We ran r²SCAN on r²SCAN+rVV10 geometries on one NH3 molecule in SiO2 (amorphous) (single-cell bottleneck in a ring containing 9 silicon and 9 oxygen atoms, center-to-nearest-atom distance 1.99 Å in the pristine glass, closest approach 2.14 Å between H and O) (remark: not checked against measurements; a learned potential made the glass; a lower path may be missing) and found that its permeation barrier (highest point on the lowest-barrier path through the glass, relative to the free gas) is 0.38 eV and its ETS − E_min for diffusion (TS: highest point of the easiest path through the glass, min: lowest-energy site) is 0.79 eV.

We ran PBE0-D3(BJ) on r²SCAN+rVV10 geometries on one Ne atom in porous organosilicate glass (SiCOH) with two methyl groups to three Si (modelled as Si27C18O45H54) (at one cell's bottleneck, centred 2.89 Å from the nearest atom of the undisturbed glass, closest contact Ne to H 2.91 Å) (remark: not checked against measurements; the glass is a bond-switching model; a lower path may be missing; the top is approximate, as no saddle converged) and found that its permeation barrier (highest point on the lowest-barrier path through the glass, relative to the free gas) is -0.05 eV and its ETS − E_min for diffusion (TS: highest point of the easiest path through the glass, min: lowest-energy site) is 0.02 eV.